Calculated properties

compound; symmetry; system; experiment; theory; remark; result
cubic BeS; F4̄3m, #216; on the lattice of BeSe; unstrained BeS (F-43m): band gap 5.5 eV; HSE06@PBE; -; computed electronic band gap 4.36 eV
tetragonal Pt₂CuAl; I4̄m2, #119; -; -; r²SCAN; doubtful; average v_F 7.208 10⁵ m/s